DFT results

[DFT-r2SCAN] monoclinic HfO2 [P21/c], Ba on Hf's site next to interstitial H, charge -3, C1 symmetry, local vibrational mode: the 3rd highest of 3 (remark: may depend on the cell's size and k-points): mode kinetic energy fraction on the defect H = 0.80, mode kinetic energy fraction on O at 2.28 Å from the defect's H = 0.09, mode kinetic energy fraction on O at 2.23 Å from the defect's H = 0.04
[ωB97M-V//r2SCAN+rVV10] ZrF4(100) in the β phase, reaction Zr(CF3COO)3* + F* + CF3COOH(g) → Zr(CF3COO)4* + HF(g) at a top Zr atom (originally bonded to 6 F), 1.54 nm² supercell (remark: not checked against measurements; a state may be metastable): reaction energy for uptake of the ligand = 0.35 eV
[transition-state theory on optB88-vdW//r2SCAN+rVV10] native oxide of tungsten, modeled as amorphous WO3 with 4.1 OH per nm², reaction O-H* + Ru(tmm)(CO)3 → O-Ru(CO)3(tmm·H)* (Ru(tmm)(CO)3 = tricarbonyl(trimethylenemethane)ruthenium) at a full inhibitor layer of trimethoxy(propyl)silane (bound by Si(nPr)(OMe)3 + H* → SiC5H13O2* + CH4O; 2.0 per nm²), 1.46 nm² supercell, gas pressure 10 Pa (remark: not checked against measurements; a structure isn't fully relaxed; an upper limit; from a constrained structure, not a true saddle; one patch of a glass that a learned potential made; other bonds change too; the true top may be higher; with estimated vibrations): Arrhenius activation energy Ea with the adsorbed state as initial state, T = 250 °C = 1.47 eV, log10 of the forward rate constant from the adsorbed state (s⁻¹) at 250 °C = -1.1, base-10 logarithm of the reactive sticking coefficient, 250 °C = -12.7
[DFT-r2SCAN] low-density non-crystalline InGaZnO4 (mass density 4.75 g/cm³), O atom (bonded to 3 In; 2.96 Å from the defect) at interstitial H (charge -1; as a hydroxyl; nearest metals Zn at 2.3 Å, In at 2.6 Å, In at 2.7 Å, In at 2.8 Å and Ga at 2.9 Å) (remark: not checked against measurements; a learned potential made the glass; metals trap two of the electrons, and in HSE06 such forms are almost never as stable as charge +1; includes a lasting rearrangement of the glass; without the cell's charged background, about 0.2 eV higher per unit of positive charge; with the core hole its sign may differ): initial-state ΔBE(O 1s) vs. the O mean in the defect-free film = 0.00 eV, initial-state ΔBE(O 1s) vs. the same atom without the defect = -0.28 eV
[DD-r2SCAN] sinoite (Si2N2O), N vacancy defect (Vac_N), M_tot = 0 μ_B at q = +3, M_tot = 1 μ_B at q = +2 (remark: the same atoms are lower as another defect; one charge is never the lowest (negative U); such values missed their lab check): lattice relaxation energy in charge state +3, starting from the relaxed structure of charge state +2 = 2.21 eV, lattice relaxation energy in charge state +2, starting from the relaxed structure of charge state +3 = 2.89 eV
[ωB97X-D3(BJ)] reaction of NbCl5 with H2O2 to form Nb(OOH)Cl4 and HCl in the gas phase: first reactant's reacting Nb–Cl bond length = 2.30 Å, Mayer bond order (MBO) of the reactive Nb–Cl bond in the first reactant = 1.13, Hirshfeld charge of Nb in the first reactant = 0.74 e, length of the reacting H–O bond in the second reactant = 0.97 Å, BO_Mayer(H–O) of the reacting bond in reactant 2 = 0.98
[rev-vdW-DF2] amorphous SiO2 with 4.1 OH per nm², band of the O-H stretch of OH bonded to Si (2 modes per cell) at the reacting site before the step O-H* + Si2Cl6 → O-Si(SiCl3)Cl2* + HCl (SiCl3 = trichlorosilyl), 1.5 nm² cell (remark: not checked against measurements; one small patch, and a learned potential made the glass): infrared band strength per cell for out-of-plane polarisation = 61 km/mol
[transition-state theory on optB88-vdW//r2SCAN+rVV10] amorphous MoO3 with 4.1 OH per nm² (a model of molybdenum's native oxide), reaction O-H* + Hf(NMe2)4 → O-Hf(NMe2)3* + HNMe2 (Hf(NMe2)4 = tetrakis(dimethylamido)hafnium) at a full inhibitor layer of aniline (bound by aniline + OH* → C6H6N* + H2O; 2.7 per nm²), less one molecule per cell,, 1.46 nm² cell, gas at 10 Pa (remark: not checked against measurements; from a constrained structure, not a true saddle; one patch of a glass that a learned potential made; the true top may be higher; with estimated vibrations): log10(net TOF / s⁻¹) at 150 °C, without competing reactions = 4.1, log10(net TOF / s⁻¹) at 250 °C, without competing reactions = 4.1, log10(net TOF / s⁻¹) at 350 °C, without competing reactions = 4.0
[ωB97M-V//ωB97X-D3(BJ)] gas-phase electron-impact dissociative ionization e + MoCl2(CO) → MoCl(CO)⁺ + Cl + 2e (remark: not checked against measurements; a ground state's spin is unsure): 0 K thermochemical limit for the reaction = 11.52 eV
[DFT-HSE06] diamond cubic Si [Fd-3m], Al on Si's site next to Au on Si's site, charge +1, spin 1/2, about Cs symmetry, nucleus: Si with 3 Si at 2.33 to 2.37 Å and 1 Au at 2.45 Å, 4.12 Å from the atom with the most spin, mean of 2 alike (remark: rough, as it's sensitive to the k-mesh; the isotropic part lacks core polarization): ²⁹Si isotropic hf coupling (Axx + Ayy + Azz)/3 = -13.1 MHz, anisotropic part b of the silicon-29 hyperfine interaction (where A∥ = a + 2b) = -9.31 MHz
[HSE06 on r2SCAN geometries] amorphous In-Ga-Zn oxide (In:Ga:Zn = 1:3:6), H atom (neighbours Ga at 1.59 Å (which has 3 O); nearest O at 2.54 and 2.71 Å) at interstitial H (charge -1; as H on metal; nearest metals Ga at 1.6 Å, Ga at 2.3 Å, Zn at 2.6 Å, Zn at 3.1 Å and Zn at 3.3 Å) (remark: such values missed their lab check, which had only other elements; a learned potential made the glass; usually not the lowest form at this charge): NQCC C_Q for ²H = 0.076 MHz, quadrupole asymmetry parameter η = 0.07
[r2SCAN+rVV10] antipolar orthorhombic (Pbca) ZrO2 doped with 3.12 cat.% Ca, charge-compensated by oxygen vacancies on 1.56% of the O sites, fully relaxed, single Zr31CaO63 SQS: effective coordination number of Ca = 6.0, mean bond length around Ca = 2.306 Å, effective coordination number of Zr = 6.7, mean bond length around Zr = 2.146 Å, effective coordination number of O = 3.4, mean bond length around O = 2.146 Å
[r2SCAN-D4//PBE0-D3(BJ)] gas-phase reaction MoO2(iPr-amd)2 + H2 → MoO2H(iPr-amd) + HiPr-amd, iPr-amd: N,N'-diisopropylacetamidinato (remark: not checked against measurements): one-step activation enthalpy at 298 K relative to the separated reactants = 119.2 kJ/mol
[DFT-PBEsol] non-polar orthorhombic (Pbcn) HfO2 with Mo on 12.5% of the cation sites and charge-compensating vacancies on 6.25% of the cation sites, fully relaxed, single Hf26Mo4O64 SQS (remark: not checked against measurements): total energy difference with respect to the polar Pca2_1 polymorph = 8.9 meV per formula unit
[PBEsol + dilute-defect thermodynamics] TaSi2 [#180], Ta vacancy defect (Vac_Ta) (remark: the same calculation in r2SCAN missed its lab check on diffusion in compounds): effective formation energy at 300 °C in the stoichiometric crystal = 2.10 eV, apparent activation energy of defect formation at 300 °C for a 0.2 at.% Si excess = -0.02 eV, apparent activation energy of defect formation at 300 °C for a 0.2 at.% Ta excess = 4.23 eV
[DFT-r2SCAN] interstitial H in amorphous In-Ga-Zn oxide (In:Ga:Zn = 10:1:1), charge +1, as a hydroxyl whose O is bonded to In at 2.18 Å, In at 2.22 Å, In at 2.32 Å, with the next O 1.79 Å from H (remark: a learned potential made the glass; this method's wavenumbers just missed their lab check): calculated harmonic O-H stretch frequency = 3174 cm^-1, d_O-H = 0.994 Å, QB(H) = 0.62 e
[one-shot HSE06 on r2SCAN+rVV10 orbitals and geometries] substrate-free Hf0.5Zr0.5O2 film 6 cation layers thick, cut parallel to the (100) plane of the antipolar Pbca crystal, indexed using lattice parameters 10.0, 5.2 and 5.1 Å, Hf planes alternating with Zr planes, 2 exchange(s) of type O → 2 F per 27 Å² on each of the two surfaces (remark: not checked against measurements): γ_surf (mean of both faces, relative to the crystal and free HF and H2O at 0 K) = -1.0 J/m2, energy above the monoclinic bulk (space group P21/c), with HF and H2O referenced to the free molecules at 0 K = -220.0 meV per cation, relative energy of the parent bulk polymorph, referenced to bulk monoclinic P21/c = 54.8 meV per cation, ΔE per O → 2 F exchange vs. the bare slab (HF in, H2O out, negative if favorable) = -2.354 eV, ionisation potential shift relative to the clean slab (measured from the bulk valence band maximum, averaged over the two faces) = 0.13 eV
[PBE0-D3(BJ)//ωB97X-D3(BJ)] gas-phase dissociative ionization e⁻ + SeMeCl → SeMe + Cl⁺ + 2 e⁻ (remark: not checked against measurements): 0 K thermochemical limit for the reaction = 15.63 eV
[DFT-r2SCAN] rutile SnO2 [#136], N-H pair (N_O–H_i), charge 0, atom: Sn with 5 O at 2.06 to 2.08 Å and 1 N at 2.12 Å, 2.1 Å from the defect: Sn Bader charge q (ground state) = 2.52 e, defect-induced change in the Bader charge on tin = -0.06 e
[DFT-r2SCAN] oxygen vacancy near the a-HfO2/a-InGaZn4O7 interface, a-HfO2 side, 0.8 Å from interface 2, site with 3 Hf nearest neighbors, Fermi level at the valence band maximum of a-InGaZn4O7, O2 molecule reference (remark: one site in one model; the defect moves or rebonds away from this site; not converged with the cell's size; a lower structure may be missing; not checked against measurements): defect formation energy in charge state +2 = -0.38 eV
[r2SCAN + dilute-defect thermodynamics] Pd2Al3 [#164], Pd-rich by 0.2 at.% (remark: this method missed its lab check on diffusion in compounds): Q_eff(V_Al, ⟂ c, 300 °C) = E_f + Em = 2.72 eV, Q_eff(V_Pd, ⟂ c, 300 °C) = E_f + Em = 3.78 eV, Ea,eff(Al_i, basal, 300 °C), formation + migration = 2.07 eV, Ea,eff(Pd_i, basal, 300 °C), formation + migration = 2.20 eV
[ωB97X-D3(BJ)] intermediate of the gas-phase oxidative addition Rh(C2H4)Cp + H2 → RhH2(C2H4)Cp, singlet, both breaking and forming bonds present: length of the hydrogen–hydrogen bond that breaks during the reaction = 1.00 Å, Mayer BO for the H-H bond that undergoes cleavage = 0.49, distance between the Rh and H atoms that become bonded in the reaction = 1.62 Å, Rh-H Mayer bond order (bond formed by the reaction) = 0.48
[DFT-r2SCAN] AlSb, Ni at an interstitial site (Ni_i), zero net charge: on-site spring constant k_min of nickel in the most compliant direction = 1.3 eV/Å², on-site force constant of Ni along the intermediate principal axis = 3.9 eV/Å², on-site IFC of Ni (stiffest axis) = 3.9 eV/Å²
[DFT-HSE06] monoclinic Ga2O3, C_i diffusion, path: the lowest for long-range travel along one line, charge +4 (remark: a rival form or path lies close; not checked against measurements): ΔVm (> 0 if the migration barrier rises under compression) = -0.7 Å^3, slope of migration energy vs. tensile biaxial strain in the (001) plane = 13 meV/%, strain sensitivity of the diffusion (migration) barrier, ∂Em/∂ε, uniaxial stress along [100], tension positive = 6 meV/%